Simulation summary

tetragonal CuGaCl4 (I-4), (001)-plane biaxial strain: -1% by DFT (PBEsol) → low-frequency dielectric constant 5.1